Computed values

When N2Ti4Zn in P63/mmc (double counting: following, bands: r2scan, kelvin: 600, wavelength: 5000) is calculated with r2SCAN+DMFT at 600 K with no U on the anions, paramagnetic, from the conductivity under 0.5 eV, the plasma energy of the conductivity under 0.5 eV by DMFT is 3.67 eV.

We ran r2SCAN+DMFT at 600 K with no U on the anions and a fixed double counting, paramagnetic, from the conductivity under 0.5 eV on CoGe2NNiSr2 in Cm (double counting: fixed, bands: r2scan, kelvin: 600, wavelength: 5000) and found that its plasma energy of the conductivity under 0.5 eV by DMFT is 3.66 eV.

When Fe8TaZr3 in R3m is calculated with r2SCAN+DMFT at 600 K with a fixed double counting, paramagnetic, from the conductivity under 0.5 eV, the plasma energy of the conductivity under 0.5 eV by DMFT is 4.39 eV.

When Fe3SiZr2 in P63/mmc (j: 1.1, double counting: fixed, bands: r2scan, kelvin: 600, wavelength: 5000) is calculated with r2SCAN+DMFT at 600 K with J = 1.1 eV and a fixed double counting, paramagnetic, from the conductivity under 0.5 eV, the plasma energy of the conductivity under 0.5 eV by DMFT is 4.04 eV.

We ran r2SCAN+DMFT at 600 K with no U on the anions and a fixed double counting, paramagnetic, from the conductivity under 0.5 eV on MnP-type AsFe and found that its plasma energy of the conductivity under 0.5 eV by DMFT is 2.99 eV.

We ran r2SCAN+DMFT at 600 K with a fixed double counting, paramagnetic, from the conductivity under 0.5 eV on ErZrMn4Si4 in P4/mmm and found that its plasma energy of the conductivity under 0.5 eV by DMFT is 3.54 eV.

When CoGaZr in P-62m is calculated with r2SCAN+DMFT at 600 K with a fixed double counting, paramagnetic, from the conductivity under 0.5 eV, the plasma energy of the conductivity under 0.5 eV by DMFT is 3.60 eV.

We ran r2SCAN+DMFT at 600 K with a fixed double counting, paramagnetic, from the conductivity under 0.5 eV on Al4Fe3Mn2 in I4/mmm (double counting: fixed, bands: r2scan, kelvin: 600, wavelength: 5000) and found that its plasma energy of the conductivity under 0.5 eV by DMFT is 4.25 eV.

When LiN4Ti4 in I4/m is calculated with r2SCAN+DMFT at 600 K with no U on the anions, paramagnetic, from the conductivity under 0.5 eV, the plasma energy of the conductivity under 0.5 eV by DMFT is 4.58 eV.

We ran r2SCAN+DMFT at 600 K with a fixed double counting, paramagnetic, from the conductivity under 0.5 eV on GaMn6Sn5Zr in P-6m2 and found that its plasma energy of the conductivity under 0.5 eV by DMFT is 3.31 eV.

When AsCo2NNd in Cmcm is calculated with r2SCAN+DMFT at 600 K with no U on the anions and a fixed double counting, paramagnetic, from the conductivity under 0.5 eV, the plasma energy of the conductivity under 0.5 eV by DMFT is 3.65 eV.

When Mn3Ni in P-4m2 (double counting: fixed, bands: r2scan, kelvin: 600, wavelength: 5000) is calculated with r2SCAN+DMFT at 600 K with a fixed double counting, paramagnetic, from the conductivity under 0.5 eV, the plasma energy of the conductivity under 0.5 eV by DMFT is 4.30 eV.

When Mn3Ta in P3m1 is calculated with r2SCAN+DMFT at 600 K with a fixed double counting, paramagnetic, from the conductivity under 0.5 eV, the plasma energy of the conductivity under 0.5 eV by DMFT is 4.45 eV.

When Sc4Co3Ru in P4/mmm is calculated with r2SCAN+DMFT at 600 K with a fixed double counting, paramagnetic, from the conductivity under 0.5 eV, the plasma energy of the conductivity under 0.5 eV by DMFT is 4.76 eV.

We ran r2SCAN+DMFT at 600 K with no U on the anions, paramagnetic, from the conductivity under 0.5 eV on SrNiN in P42/mmc (double counting: following, bands: r2scan, kelvin: 600, wavelength: 5000) and found that its plasma energy of the conductivity under 0.5 eV by DMFT is 3.54 eV.

When Nb2Co21B6 in Fm-3m is calculated with r2SCAN+DMFT at 600 K with a fixed double counting, paramagnetic, from the conductivity under 0.5 eV, the plasma energy of the conductivity under 0.5 eV by DMFT is 4.66 eV.

We ran r2SCAN+DMFT at 600 K with no U on the anions, paramagnetic, from the conductivity under 0.5 eV on Ti3O5 in C2/m and found that its plasma energy of the conductivity under 0.5 eV by DMFT is 2.70 eV.

We ran r2SCAN+DMFT at 600 K with U = 8 eV and with a U on the anions, paramagnetic, from the conductivity under 0.5 eV on O4Ti2V in Fdd2 (u: 8.0, double counting: following, kelvin: 600, wavelength: 365) (remark: as a metal, which may be false) and found that its plasma energy of the conductivity under 0.5 eV by DMFT is 1.79 eV.

We ran r2SCAN+DMFT at 600 K with a fixed double counting, paramagnetic, from the conductivity under 0.5 eV on FeGaGe in Fddd (double counting: fixed, kelvin: 600, wavelength: 633) and found that its plasma energy of the conductivity under 0.5 eV by DMFT is 4.05 eV.

We ran r2SCAN+DMFT at 600 K with no U on the anions, paramagnetic, from the conductivity under 0.5 eV on GeN2Ti3 in P63/mmc and found that its plasma energy of the conductivity under 0.5 eV by DMFT is 4.52 eV.

We ran r2SCAN+DMFT at 600 K with no U on the anions, paramagnetic, from the conductivity under 0.5 eV on perovskite MnVO3 in Pnma (remark: as a metal, which may be false) and found that its plasma energy of the conductivity under 0.5 eV by DMFT is 2.25 eV.

We ran r2SCAN+DMFT at 600 K with a fixed double counting, paramagnetic, from the conductivity under 0.5 eV on Co2GeTb2 in Cmmm (double counting: fixed, bands: r2scan, kelvin: 600, wavelength: 5000) and found that its plasma energy of the conductivity under 0.5 eV by DMFT is 4.30 eV.

We ran r2SCAN+DMFT at 600 K with a fixed double counting, paramagnetic, from the conductivity under 0.5 eV on Co4GaGe3 in R3 and found that its plasma energy of the conductivity under 0.5 eV by DMFT is 2.65 eV.

When AgO4Ru in I41/a is calculated with r2SCAN+DMFT at 600 K with no U on the anions, paramagnetic, from the conductivity under 0.5 eV, the plasma energy of the conductivity under 0.5 eV by DMFT is 2.22 eV.

We ran r2SCAN+DMFT at 600 K with a fixed double counting, paramagnetic, from the conductivity under 0.5 eV on Ga6Mn2Zr3 in Pmmn and found that its plasma energy of the conductivity under 0.5 eV by DMFT is 3.42 eV.

We ran r2SCAN+DMFT at 600 K with a fixed double counting, paramagnetic, from the conductivity under 0.5 eV on Mn3Ge2 in R-3m and found that its plasma energy of the conductivity under 0.5 eV by DMFT is 3.28 eV.

We ran r2SCAN+DMFT at 600 K with a fixed double counting, paramagnetic, from the conductivity under 0.5 eV on BFe6Ga2 in P-62m and found that its plasma energy of the conductivity under 0.5 eV by DMFT is 4.09 eV.

We ran r2SCAN+DMFT at 600 K with a fixed double counting, paramagnetic, from the conductivity under 0.5 eV on Fe17Th2 in R-3m and found that its plasma energy of the conductivity under 0.5 eV by DMFT is 4.67 eV.

We ran r2SCAN+DMFT at 600 K with no U on the anions, paramagnetic, from the conductivity under 0.5 eV on N4OTi5 in Immm and found that its plasma energy of the conductivity under 0.5 eV by DMFT is 7.04 eV.

When CoFe6 in R-3m (double counting: fixed, bands: pbesol, kelvin: 600, wavelength: 5000) is calculated with PBEsol+DMFT at 600 K with a fixed double counting, paramagnetic, from the conductivity under 0.5 eV, the plasma energy of the conductivity under 0.5 eV by DMFT is 5.32 eV.

When FeGaMn in Pnma is calculated with r2SCAN+DMFT at 600 K with a fixed double counting, paramagnetic, from the conductivity under 0.5 eV, the plasma energy of the conductivity under 0.5 eV by DMFT is 3.64 eV.

When Fe2Si2Tm in I4/mmm is calculated with r2SCAN+DMFT at 600 K with a fixed double counting, paramagnetic, from the conductivity under 0.5 eV, the plasma energy of the conductivity under 0.5 eV by DMFT is 3.84 eV.